DFT results

According to DFT (r2SCAN), Ti1 W7 in P4/mmm, No. 123 has a magnetization M of 0.00 Bohr magnetons per atom.
According to DFT (r2SCAN), Cu1 O3 Zn2 in P-4m2, No. 115 has a formation energy per atom of -1.31 eV per atom.
At the DFT (r2SCAN) level, Al1 Nb1 Zr1 in Cmmm, No. 65 shows a formation energy per atom of -0.32 eV per atom.
According to r²SCAN+rVV10, O5 Sn1 Ti2 in P2_1/c, No. 14 has a calculated electronic band gap of 1.84 eV.
At the DFT (r2SCAN) level, the (110) surface of MnCo2As in I-4m2 shows a surface energy σ of 0.98 J m-2.
At the r²SCAN+rVV10 level, molybdenum oxide dichloride in Immm, No. 71 shows a magnetization M of 0.00 Bohr magnetons per atom.
At the r²SCAN+U level, Co1 F7 Ni1 Sc1 in C2/m, No. 12 shows a volume of 13.2 Å3/atom.
At the AFQMC on cohesion (against r²SCAN) level, PbZrO3 in R3c shows a ΔE_coh (AFQMC − DFT) of 0.17 eV per atom.
At the r²SCAN+rVV10 level, ordered NiSb0.5P0.5 in Pmma, No. 51 shows a volume of 14.5 Å3/atom.
At the r²SCANh level, boric oxide in P3_2, No. 145 shows a calculated electronic band gap of 10.16 eV. As measured, B2O3 (α, hexagonal, P3121) has a band gap of 9.0 eV.
According to DFT (r2SCAN), Co5 Ge1 in P2_1/m, No. 11 has a volume of 11.3 Å3/atom.
According to DFT (r2SCAN), Cd5 K1 Ti1 in P-1, No. 2 has a density of 5.79 g/cm3, an energy relative to competing phases of 73 meV atom⁻¹, a cohesive energy per atom of 1.59 eV per atom and a D(EF) of 0.48 per eV per atom.